Calculated properties

Task: estimate the r2SCAN+rVV10 result for BaGa2Br6 in R3.
Answer: m_h* (ab plane) 9.2 mₑ and effective mass of holes in the c direction 1.1 mₑ

Task: estimate the r²SCAN result for Rb3AgF7 in P4/mbm.
Answer: m_h* (ab plane) 4.8 mₑ

Task: estimate the r2SCAN+U result for triclinic Cs2Cu3CoF10 in P-1.
Answer: m_h* at 19° from [110] 2.9 mₑ and hole effective mass at 18° from the b axis 14 mₑ

Q: What does r²SCAN give for trigonal Pr2O2Se in P-3m1?
A: The m_h* (ab plane) is 0.66 mₑ and the effective mass of holes in the c direction is 3.0 mₑ.

Q: What does r2SCAN+rVV10 give for BiInSe3 in R3m?
A: The m_h* (ab plane) is 0.73 mₑ and the effective mass of holes in the c direction is 0.40 mₑ.

Q: What does r²SCAN give for rhombohedral NaHCl2 in R-3m?
A: The m_h* (ab plane) is 9.1 mₑ and the effective mass of holes in the c direction is 0.52 mₑ.

Q: What does r2SCAN+rVV10 give for ThS3 in Cmcm?
A: The hole effective mass along the a axis is 0.82 mₑ, the effective mass of holes in the c direction is 1.9 mₑ and the hole effective mass along b is 5.6 mₑ.

Q: What does r2SCAN+rVV10 give for monoclinic C7H12Cl6N6O6 in C2?
A: The effective mass of holes in the c direction is 1.6 mₑ.

Q: What does r2SCAN+rVV10 give for orthorhombic La2AuAlTe5 in Cmc21?
A: The hole effective mass along b is 0.30 mₑ, the effective mass of holes in the c direction is 0.93 mₑ and the hole effective mass along the a axis is 1.3 mₑ.

Task: estimate the r²SCAN result for tetragonal InO in I4/mmm.
Answer: m_h* (ab plane) 4.9 mₑ and effective mass of holes in the c direction 0.12 mₑ

Q: What does r2SCAN+rVV10 give for RbCaLaCl6 in P-31c?
A: The m_h* (ab plane) is 16 mₑ and the effective mass of holes in the c direction is 4.6 mₑ.

Q: What does r2SCAN+rVV10 give for triclinic C7H8ClCuN3O2 in P-1?
A: The m_h* at 16° from [011] is 40 mₑ.

Task: estimate the r²SCAN result for Bi6O7Cl3F in Pnma.
Answer: hole effective mass along the a axis 2.5 mₑ, hole effective mass along b 4.3 mₑ and effective mass of holes in the c direction 4.3 mₑ

Task: estimate the r²SCAN result for ZnSnSi4O10 in P4/ncc.
Answer: m_h* (ab plane) 3.9 mₑ and effective mass of holes in the c direction 3.9 mₑ

Task: estimate the r2SCAN+U result for TlFeF4 in C2/c.
Answer: effective hole mass along a direction 6° from the a axis 1.5 mₑ, hole effective mass along b 1.7 mₑ and m* of holes at 6° from the normal to (001) 4.0 mₑ

Task: estimate the r²SCAN result for monoclinic Cm(OH)2Br in P21/m.
Answer: hole effective mass along the a axis 0.92 mₑ, hole effective mass along b 2.4 mₑ and hole effective mass perpendicular to the ab plane 37 mₑ

Q: What does r2SCAN+rVV10 give for orthorhombic Rb2BeMnS4 in Fddd?
A: The hole effective mass along the a axis is 1.7 mₑ, the hole effective mass along b is 17 mₑ and the effective mass of holes in the c direction is 31 mₑ.

Q: What does r²SCAN give for PaGeO4Br in C2/m?
A: The effective mass of holes in the c direction is 0.36 mₑ.

Q: What does r²SCAN give for orthorhombic Lu4O4Se3 in Amm2?
A: The hole effective mass along b is 0.29 mₑ, the hole effective mass along the a axis is 0.78 mₑ and the effective mass of holes in the c direction is 2.6 mₑ.

Q: What does r2SCAN+rVV10 give for rhombohedral Y2PbAt2 in R-3m?
A: The m_h* (ab plane) is 0.48 mₑ and the effective mass of holes in the c direction is 5.7 mₑ.

Q: What does r2SCAN+rVV10 give for triclinic C10H14CdN8O2 in P-1?
A: The m_h* at 23° from [01−1] is 4.4 mₑ, the m_h* at 22° from [101] is 5.8 mₑ and the m_h* at 3° from [1−1−1] is 20 mₑ.

Task: estimate the r²SCAN result for Tl2InAlF6 in R-3.
Answer: m_h* (ab plane) 2.6 mₑ and effective mass of holes in the c direction 1.7 mₑ

Task: estimate the r2SCAN+rVV10 result for monoclinic LiAsBr4 in C2/c.
Answer: hole effective mass along b 1.1 mₑ, effective mass of holes at 13° to the c-axis 1.2 mₑ and valence-band hole effective mass at an angle of 13° to the reciprocal axis a* 2.8 mₑ

Task: estimate the r²SCAN result for orthorhombic CsLiSO4 in Pnma.
Answer: effective mass of holes in the c direction 3.0 mₑ, hole effective mass along b 3.1 mₑ and hole effective mass along the a axis 30 mₑ